Cu3LaOP (P4/nmm, #129) was studied in r²SCAN+rVV10, where its enthalpy of formation equals -1.32 eV atom⁻¹.
Within DFT (r2SCAN), BaCrS3 (P63/mmc) is found to have an enthalpy of formation of -1.44 eV atom⁻¹.